Computed values

With r2SCAN+D4, we obtain for C2ONSF (space group No. 62) a net magnetic moment μ of 0.00 μ_B/atom.